| Compound | Space group | Case | Theory | Remark | Result |
|---|---|---|---|---|---|
| Sn$_2$STe | Cm, monoclinic | - | HSE06@PBE | doubtful: the step to a band edge, which was taken from another method's bands, may not hold here | calculated band gap 0.0 eV |
| (11$\bar{2}$0)-oriented gallium selenide surface | P6$_3$/mmc, hexagonal | film thickness 9.6 Å | DFT (r2SCAN) | doubtful: it includes the strain energy of another functional's geometry | surface energy 0.4 J/m² |